Computed values

| compound | space group | theory | crystal density [g/cc] | nearest-neighbor distance averaged over all atoms [Å] | a [Å] | lattice parameter c [Å] | avg. NN distance at the Ag site (8 neighbors) [Å] |
|---|---|---|---|---|---|---|---|
| HfZrAg₂Cu₂Al₂ | P4̄m2 | DFT (r2SCAN) | 8.451 | 2.759 | 4.503 | 6.459 | 2.771 |